Simulation summary

According to transition-state theory on rev-vdW-DF2//r2SCAN+rVV10, the reaction Cl* + Si3H8 → H* + SiH(SiH3)2Cl on Si0.5Ge0.5(100)-2×1 surface with one chlorine atom bonded to each end of every dimer (lateral cell area 1.22 nm², under 10 Pa of gas) (remark: this method missed its lab check on sticking probabilities; one random arrangement of the alloy) has an Arrhenius activation energy of the surface reaction starting from the adsorbed state at 250 °C of 1.33 eV, a log10 of the rate constant from the adsorbed state in s⁻¹ at 250 °C of -2.0, a base-10 logarithm of the reverse rate coefficient in s⁻¹ at 250 °C of -3.4 and a base-10 logarithm of the reactive sticking coefficient, 250 °C of -16.1.
According to optB88-vdW//r2SCAN+rVV10, the reaction Ru(tmm)(CO)3 → Ru(tmm)(CO)3* (between the inhibitors; Ru(tmm)(CO)3 = tricarbonyl(trimethylenemethane)ruthenium) at a full inhibitor layer of (tert-butyl)(dimethylamino)dimethylsilane (bound by SiMe2(tBu)(NMe2) → SiC8H20N* + ½ H2; 1.9 per nm²) on bare (0001) face of ruthenium (supercell area of 1.57 nm²) (remark: not checked against measurements; the inhibitors move aside, over an unknown barrier; the top may be a constrained point on the way into the layer) has a transition-state energy relative to the separated reactants of 0.56 eV and an activation barrier from the adsorbed state of 1.34 eV.
At the transition-state theory on rev-vdW-DF2//r2SCAN+rVV10 level, H2 adsorbed on amorphous SiO2 with 4.1 OH per nm², carrying the product of O-H* + CoCp2 → O-Co(C5H5)* + CpH (1.45 nm² cell, gas at 10 Pa) (remark: not checked against measurements; one patch of a glass that a learned potential made; the precursor's own reaction is doubtful; the slab has a lower form) shows a base-10 logarithm of the equilibrium fractional coverage of the intact adsorbate at 250 °C, without reactions of -3.1.
At the transition-state theory on r2SCAN+rVV10 level, the reaction [C6H6N]* + HfCl4 → Cl* + [C6H6N]HfCl3 at a full inhibitor layer of aniline (bound by aniline + NH2* → C6H6N* + NH3; 3.8 per nm²) on aminated monoclinic HfO2(001), with 3.8 bridging NH2 and 3.8 bridging OH per nm² (1.06 nm² cell, gas at 10 Pa) (remark: not checked against measurements; in the adsorbed product the ligand only bridges to the surface; no saddle was found; the products lie above the transition state; the slab has a lower form; with estimated vibrations) shows a log10 of the net rate per site in s⁻¹ at 150 °C, ignoring competing reactions of -7.6, a log10 of the net rate per site in s⁻¹ at 250 °C, ignoring competing reactions of -5.2 and a log10 of the net rate per site in s⁻¹ at 350 °C, ignoring competing reactions of -3.5.